Computed values

At the WC level, calcium disulfide (space group Immm, No. 71) shows a lowest ω_opt(Γ) (< 0 if imaginary) of 114.0 cm⁻¹.
According to PBEsol+U, delafossite LaCuO2 (space group R-3m) (-2.4% biaxial strain in the (0001) plane) has a lowest ω_opt(Γ) (< 0 if imaginary) of 116.9 cm⁻¹.
At the HSE03 level, HfPtZn (space group Cmcm, No. 63) shows a lowest ω_opt(Γ) (< 0 if imaginary) of 63.57 cm⁻¹.
At the r2SCAN meta-GGA level, Cs3SO4H (space group P-43m) shows a lowest ω_opt(Γ) (< 0 if imaginary) of -30.49 cm⁻¹.
According to r2SCAN meta-GGA, FeN4 (space group P-1) (-3% biaxial strain in the (001) plane) has a lowest ω_opt(Γ) (< 0 if imaginary) of 335.2 cm⁻¹.
At the r2SCAN meta-GGA level, tungsten digermanide (space group I4/mmm, No. 139) (+1.5% uniaxial strain along [100], other dimensions held) shows a lowest ω_opt(Γ) (< 0 if imaginary) of 159.8 cm⁻¹.
At the HSE06 hybrid DFT level, Cr2Ir (space group Fd-3m, No. 227) shows a lowest ω_opt(Γ) (< 0 if imaginary) of -472.7 cm⁻¹.
At the PET-OMat-S (machine-learned potential) level, MgZrRuCu (space group P4mm) shows a lowest ω_opt(Γ) (< 0 if imaginary) of 129.3 cm⁻¹.
According to r2SCAN meta-GGA, BeHF (space group I212121) has a lowest ω_opt(Γ) (< 0 if imaginary) of 132.8 cm⁻¹, an average ε∞ of 2.077 and a directionally averaged long-wavelength refractive index of 1.441.
According to DFT-LDA, TiZnAl (space group P-6m2, No. 187) has a lowest ω_opt(Γ) (< 0 if imaginary) of 112.8 cm⁻¹.
At the vdW-DF level, pseudocubic Si3P4 (space group P-43m) shows a lowest ω_opt(Γ) (< 0 if imaginary) of 159.3 cm⁻¹.
At the r2SCAN meta-GGA level, Be2Mg3Se5 (space group R3m, No. 160) shows a lowest ω_opt(Γ) (< 0 if imaginary) of 34.11 cm⁻¹.
At the PBEsol+SOC level, cubic CsHgCl3 shows a lowest ω_opt(Γ) (< 0 if imaginary) of 36.85 cm⁻¹.
According to WC, BaAgC2 (space group P4/mmm, No. 123) has a lowest ω_opt(Γ) (< 0 if imaginary) of -238.9 cm⁻¹.
At the r2SCAN meta-GGA level, K2LiScI2Br4 (space group I4/m, No. 87) shows a lowest ω_opt(Γ) (< 0 if imaginary) of 14.37 cm⁻¹, an average ε∞ of 3.467, a directionally averaged long-wavelength refractive index of 1.862 and a birefringence Δn (ne − no) of 0.049.
At the CHGNet 0.3.0 (machine-learned potential) level, strontium metavanadate (space group C2/m, No. 12) shows a lowest ω_opt(Γ) (< 0 if imaginary) of 57.23 cm⁻¹.